{"compound": "orthorhombic TiSiO4", "space_group": "Cmmm, orthorhombic", "method": "PBEsol", "conduction-band effective mass [mₑ]": 0.82}
{"compound": "CaMg2Al2Se6", "space_group": "P1", "method": "PBEsol", "conduction-band effective mass [mₑ]": 0.28}
{"compound": "tetragonal RbLiWO4", "space_group": "I-4, tetragonal", "method": "PBEsol", "conduction-band effective mass [mₑ]": 0.67}
{"compound": "monoclinic AcLuO2Se", "space_group": "C2/m, monoclinic", "method": "PBEsol", "conduction-band effective mass [mₑ]": 0.41}